r²SCAN+rVV10 run on short-circuited W(110)/ZrO2(001)/W(110) capacitor with a polar Pca2_1 film, 8 cation planes thick, bcc W strained to fit the film, abrupt single-domain model, polarization counted from cubic fluorite, with 1/2 O added and 1/2 H added for each outermost cation at its top interface, polarized away from the top interface, at the interface that the polarization points toward (remark: not checked against measurements) finished: number of contacts from film O to electrode W, normalized by interface area = 8.8 per nm², minimum d(O–W) across the interface (film O, electrode W) = 2.01 Å, mean interfacial bond length between film O and electrode W = 2.08 Å, number of contacts from film Zr to electrode W, normalized by interface area = 28.8 per nm², minimum d(Zr–W) across the interface (film Zr, electrode W) = 2.83 Å, mean interfacial bond length between film Zr and electrode W = 3.25 Å